Q: What does r2SCAN + spin-orbit coupling + Boltzmann transport with a constant mean free path give for NbReSi [P-62m] (crystal structure from r2SCAN) (remark: not checked against measurements)?
A: The three-axis average of the transverse orbital MR at a field-mean free path product of 100 T nm is 1.8 %, the three-axis average of the transverse orbital MR at a field-mean free path product of 1000 T nm is 50 %, the orbital contribution to the longitudinal magnetoresistance at Bλ = 100 T nm, averaged over x, y and z is 0.85 % and the orbital contribution to the longitudinal magnetoresistance at Bλ = 1000 T nm, averaged over x, y and z is 19 %.

Q: What does HSE06 + Boltzmann transport with a constant mean free path give for PdSbTe [P213] (r2SCAN structure) (remark: not checked against measurements)?
A: The three-axis average of the transverse orbital MR at a field-mean free path product of 100 T nm is 1.3 %, the three-axis average of the transverse orbital MR at a field-mean free path product of 1000 T nm is 48 %, the orbital contribution to the longitudinal magnetoresistance at Bλ = 100 T nm, averaged over x, y and z is 0.85 % and the orbital contribution to the longitudinal magnetoresistance at Bλ = 1000 T nm, averaged over x, y and z is 33 %.

Q: What does r2SCAN + Boltzmann transport with a constant mean free path give for body-centered cubic Tl (crystal structure from r2SCAN) (remark: not checked against measurements; the lattice has imaginary phonons at 295 K in one or more functionals)?
A: The three-axis average of the transverse orbital MR at a field-mean free path product of 100 T nm is 0.83 %, the three-axis average of the transverse orbital MR at a field-mean free path product of 1000 T nm is 20 %, the orbital contribution to the longitudinal magnetoresistance at Bλ = 100 T nm, averaged over x, y and z is 0.68 % and the orbital contribution to the longitudinal magnetoresistance at Bλ = 1000 T nm, averaged over x, y and z is 10 %.

Q: What does PBEsol + Boltzmann transport with a constant mean free path give for BaGe2Mg2 [I4/mmm] (crystal structure from r2SCAN) (remark: not checked against measurements)?
A: The three-axis average of the transverse orbital MR at a field-mean free path product of 100 T nm is 2.8 %, the three-axis average of the transverse orbital MR at a field-mean free path product of 1000 T nm is 86 %, the orbital contribution to the longitudinal magnetoresistance at Bλ = 100 T nm, averaged over x, y and z is 0.94 % and the orbital contribution to the longitudinal magnetoresistance at Bλ = 1000 T nm, averaged over x, y and z is 12 %.

Task: estimate the HSE06 + Boltzmann transport with a constant mean free path result for Al2LiRh [Fm-3m] (crystal structure from r2SCAN) (remark: not checked against measurements).
Answer: three-axis average of the transverse orbital MR at a field-mean free path product of 100 T nm 0.37 %, three-axis average of the transverse orbital MR at a field-mean free path product of 1000 T nm 14 %, orbital contribution to the longitudinal magnetoresistance at Bλ = 100 T nm, averaged over x, y and z 0.22 % and orbital contribution to the longitudinal magnetoresistance at Bλ = 1000 T nm, averaged over x, y and z 9.3 %

Q: What does r2SCAN + Boltzmann transport with a constant mean free path give for Hf2Ge [I4/mcm] (r2SCAN structure) (remark: not checked against measurements)?
A: The three-axis average of the transverse orbital MR at a field-mean free path product of 100 T nm is 2.9 %, the three-axis average of the transverse orbital MR at a field-mean free path product of 1000 T nm is 64 %, the orbital contribution to the longitudinal magnetoresistance at Bλ = 100 T nm, averaged over x, y and z is 1.1 % and the orbital contribution to the longitudinal magnetoresistance at Bλ = 1000 T nm, averaged over x, y and z is 15 %.

Q: What does r2SCAN + Boltzmann transport with a constant mean free path give for Cu3Au-type Cu3Pd (crystal structure from r2SCAN) (remark: not checked against measurements)?
A: The three-axis average of the transverse orbital MR at a field-mean free path product of 100 T nm is 1.6 %, the three-axis average of the transverse orbital MR at a field-mean free path product of 1000 T nm is 19 %, the orbital contribution to the longitudinal magnetoresistance at Bλ = 100 T nm, averaged over x, y and z is 0.24 % and the orbital contribution to the longitudinal magnetoresistance at Bλ = 1000 T nm, averaged over x, y and z is 3.8 %.

Q: What does r2SCAN + Boltzmann transport with a constant mean free path give for bcc Ta (crystal structure from r2SCAN) (remark: not checked against measurements)?
A: The three-axis average of the transverse orbital MR at a field-mean free path product of 100 T nm is 0.16 %, the three-axis average of the transverse orbital MR at a field-mean free path product of 1000 T nm is 9.3 %, the orbital contribution to the longitudinal magnetoresistance at Bλ = 100 T nm, averaged over x, y and z is 0.071 % and the orbital contribution to the longitudinal magnetoresistance at Bλ = 1000 T nm, averaged over x, y and z is 2.6 %.

Q: What does PBEsol + Boltzmann transport with a constant mean free path give for W3CoB3 [Cmcm] (r2SCAN structure, axes a < b < c) (remark: not checked against measurements)?
A: The three-axis average of the transverse orbital MR at a field-mean free path product of 100 T nm is 4.3 %, the three-axis average of the transverse orbital MR at a field-mean free path product of 1000 T nm is 93 %, the orbital contribution to the longitudinal magnetoresistance at Bλ = 100 T nm, averaged over x, y and z is 2.2 % and the orbital contribution to the longitudinal magnetoresistance at Bλ = 1000 T nm, averaged over x, y and z is 31 %.

Task: estimate the PBEsol + Boltzmann transport with a constant mean free path result for LaRu3Si2 [P6/mmm] (crystal structure from r2SCAN) (remark: not checked against measurements).
Answer: three-axis average of the transverse orbital MR at a field-mean free path product of 100 T nm 1.2 %, three-axis average of the transverse orbital MR at a field-mean free path product of 1000 T nm 44 %, orbital contribution to the longitudinal magnetoresistance at Bλ = 100 T nm, averaged over x, y and z 0.25 % and orbital contribution to the longitudinal magnetoresistance at Bλ = 1000 T nm, averaged over x, y and z 8.3 %

Q: What does r2SCAN + spin-orbit coupling + Boltzmann transport with a constant mean free path give for Cu2Ge2Sr [I4/mmm] (crystal structure from r2SCAN) (remark: not checked against measurements)?
A: The three-axis average of the transverse orbital MR at a field-mean free path product of 100 T nm is 0.66 %, the three-axis average of the transverse orbital MR at a field-mean free path product of 1000 T nm is 21 %, the orbital contribution to the longitudinal magnetoresistance at Bλ = 100 T nm, averaged over x, y and z is 0.18 % and the orbital contribution to the longitudinal magnetoresistance at Bλ = 1000 T nm, averaged over x, y and z is 7.1 %.

Q: What does r2SCAN + Boltzmann transport with a constant mean free path give for L21 Au2InY (crystal structure from r2SCAN) (remark: not checked against measurements)?
A: The three-axis average of the transverse orbital MR at a field-mean free path product of 100 T nm is 1.6 %, the three-axis average of the transverse orbital MR at a field-mean free path product of 1000 T nm is 47 %, the orbital contribution to the longitudinal magnetoresistance at Bλ = 100 T nm, averaged over x, y and z is 1.1 % and the orbital contribution to the longitudinal magnetoresistance at Bλ = 1000 T nm, averaged over x, y and z is 17 %.

Q: What does r2SCAN + Boltzmann transport with a constant mean free path give for CsCl-type AgLi [Pm-3m] (crystal structure from r2SCAN) (remark: not checked against measurements)?
A: The three-axis average of the transverse orbital MR at a field-mean free path product of 100 T nm is 0.77 %, the three-axis average of the transverse orbital MR at a field-mean free path product of 1000 T nm is 25 %, the orbital contribution to the longitudinal magnetoresistance at Bλ = 100 T nm, averaged over x, y and z is 0.090 % and the orbital contribution to the longitudinal magnetoresistance at Bλ = 1000 T nm, averaged over x, y and z is 1.2 %.

Q: What does PBEsol + Boltzmann transport with a constant mean free path give for CaTl3 [Pm-3m] (crystal structure from r2SCAN) (remark: not checked against measurements)?
A: The three-axis average of the transverse orbital MR at a field-mean free path product of 100 T nm is 2.2 %, the three-axis average of the transverse orbital MR at a field-mean free path product of 1000 T nm is 51 %, the orbital contribution to the longitudinal magnetoresistance at Bλ = 100 T nm, averaged over x, y and z is 1.2 % and the orbital contribution to the longitudinal magnetoresistance at Bλ = 1000 T nm, averaged over x, y and z is 18 %.

Task: estimate the HSE06 + Boltzmann transport with a constant mean free path result for CaCu5-type Cu5Y (crystal structure from r2SCAN) (remark: not checked against measurements).
Answer: three-axis average of the transverse orbital MR at a field-mean free path product of 100 T nm 2.6 %, three-axis average of the transverse orbital MR at a field-mean free path product of 1000 T nm 51 %, orbital contribution to the longitudinal magnetoresistance at Bλ = 100 T nm, averaged over x, y and z 1.2 % and orbital contribution to the longitudinal magnetoresistance at Bλ = 1000 T nm, averaged over x, y and z 18 %

Q: What does r2SCAN + Boltzmann transport with a constant mean free path give for Li2ZnGe [P63/mmc] (r2SCAN structure) (remark: not checked against measurements)?
A: The three-axis average of the transverse orbital MR at a field-mean free path product of 100 T nm is 3.0 %, the three-axis average of the transverse orbital MR at a field-mean free path product of 1000 T nm is 63 %, the orbital contribution to the longitudinal magnetoresistance at Bλ = 100 T nm, averaged over x, y and z is 0.21 % and the orbital contribution to the longitudinal magnetoresistance at Bλ = 1000 T nm, averaged over x, y and z is 3.5 %.

Q: What does r2SCAN + spin-orbit coupling + Boltzmann transport with a constant mean free path give for Al3Ge2NiY3 [P-62m] (crystal structure from r2SCAN) (remark: not checked against measurements)?
A: The three-axis average of the transverse orbital MR at a field-mean free path product of 100 T nm is 2.0 %, the three-axis average of the transverse orbital MR at a field-mean free path product of 1000 T nm is 50 %, the orbital contribution to the longitudinal magnetoresistance at Bλ = 100 T nm, averaged over x, y and z is 0.85 % and the orbital contribution to the longitudinal magnetoresistance at Bλ = 1000 T nm, averaged over x, y and z is 14 %.

Task: estimate the HSE06 + Boltzmann transport with a constant mean free path result for AsPdSr [P63/mmc] (crystal structure from r2SCAN) (remark: not checked against measurements).
Answer: three-axis average of the transverse orbital MR at a field-mean free path product of 100 T nm 0.37 %, three-axis average of the transverse orbital MR at a field-mean free path product of 1000 T nm 16 %, orbital contribution to the longitudinal magnetoresistance at Bλ = 100 T nm, averaged over x, y and z 0.22 % and orbital contribution to the longitudinal magnetoresistance at Bλ = 1000 T nm, averaged over x, y and z 5.4 %

Task: estimate the PBEsol + Boltzmann transport with a constant mean free path result for PPd5Tl [P4/mmm] (crystal structure from r2SCAN) (remark: not checked against measurements).
Answer: three-axis average of the transverse orbital MR at a field-mean free path product of 100 T nm 1.1 %, three-axis average of the transverse orbital MR at a field-mean free path product of 1000 T nm 40 %, orbital contribution to the longitudinal magnetoresistance at Bλ = 100 T nm, averaged over x, y and z 0.25 % and orbital contribution to the longitudinal magnetoresistance at Bλ = 1000 T nm, averaged over x, y and z 9.8 %

Q: What does LAK + Boltzmann transport with a constant mean free path give for L21 GaNi2Ta (crystal structure from r2SCAN) (remark: not checked against measurements; the lattice has imaginary phonons at 295 K in one or more functionals)?
A: The three-axis average of the transverse orbital MR at a field-mean free path product of 100 T nm is 0.55 %, the three-axis average of the transverse orbital MR at a field-mean free path product of 1000 T nm is 34 %, the orbital contribution to the longitudinal magnetoresistance at Bλ = 100 T nm, averaged over x, y and z is 0.17 % and the orbital contribution to the longitudinal magnetoresistance at Bλ = 1000 T nm, averaged over x, y and z is 3.2 %.

Q: What does HSE06 + Boltzmann transport with a constant mean free path give for NiSbZn [F-43m] (crystal structure from r2SCAN) (remark: not checked against measurements)?
A: The three-axis average of the transverse orbital MR at a field-mean free path product of 100 T nm is 0.56 %, the three-axis average of the transverse orbital MR at a field-mean free path product of 1000 T nm is 18 %, the orbital contribution to the longitudinal magnetoresistance at Bλ = 100 T nm, averaged over x, y and z is 0.54 % and the orbital contribution to the longitudinal magnetoresistance at Bλ = 1000 T nm, averaged over x, y and z is 16 %.

Task: estimate the LAK + Boltzmann transport with a constant mean free path result for Ge3Lu5 [P63/mcm] (crystal structure from r2SCAN) (remark: not checked against measurements).
Answer: three-axis average of the transverse orbital MR at a field-mean free path product of 100 T nm 2.0 %, three-axis average of the transverse orbital MR at a field-mean free path product of 1000 T nm 44 %, orbital contribution to the longitudinal magnetoresistance at Bλ = 100 T nm, averaged over x, y and z 0.77 % and orbital contribution to the longitudinal magnetoresistance at Bλ = 1000 T nm, averaged over x, y and z 14 %

Task: estimate the LAK + Boltzmann transport with a constant mean free path result for Zr5Sn3B [P63/mcm] (r2SCAN structure) (remark: not checked against measurements).
Answer: three-axis average of the transverse orbital MR at a field-mean free path product of 100 T nm 4.0 %, three-axis average of the transverse orbital MR at a field-mean free path product of 1000 T nm 67 %, orbital contribution to the longitudinal magnetoresistance at Bλ = 100 T nm, averaged over x, y and z 1.7 % and orbital contribution to the longitudinal magnetoresistance at Bλ = 1000 T nm, averaged over x, y and z 20 %

Task: estimate the PBEsol + Boltzmann transport with a constant mean free path result for B2 CdY [Pm-3m] (crystal structure from r2SCAN) (remark: not checked against measurements).
Answer: three-axis average of the transverse orbital MR at a field-mean free path product of 100 T nm 1.6 %, three-axis average of the transverse orbital MR at a field-mean free path product of 1000 T nm 26 %, orbital contribution to the longitudinal magnetoresistance at Bλ = 100 T nm, averaged over x, y and z 0.58 % and orbital contribution to the longitudinal magnetoresistance at Bλ = 1000 T nm, averaged over x, y and z 9.6 %